| compound | system | theory | remark | ¹⁷O quadrupole coupling C_Q (eQV_zz/h) [MHz] | EFG asymmetry parameter η |
|---|---|---|---|---|---|
| InGaZnO4 in a low-density amorphous state at 5.24 g/cm³ | O atom (bonded to 1 In and 2 Ga; 3.26 Å from the defect) at interstitial H (charge -1; as a hydroxyl; nearest metals Ga at 2.4 Å, Zn at 2.5 Å, Zn at 2.5 Å, In at 2.6 Å and In at 3.1 Å) | r2SCAN | such values missed their lab check; a learned potential made the glass; metals trap two of the electrons, and in HSE06 such forms are almost never as stable as charge +1; includes a lasting rearrangement of the glass | 5.53 | 0.08 |
| a-InGaZnO (In:Ga:Zn = 1:1:2) | O atom (bonded to 2 In, 1 Ga and 1 Zn; 3.18 Å from the defect) at an O vacancy holding two H (charge 0; as two H on metals; the missing O was bonded to 2 In and 2 Zn; nearest metals Zn at 2.1 Å, Zn at 2.2 Å, In at 2.2 Å, In at 2.5 Å and Zn at 3.5 Å) | r2SCAN | such values missed their lab check; a learned potential made the glass | -1.67 | 0.40 |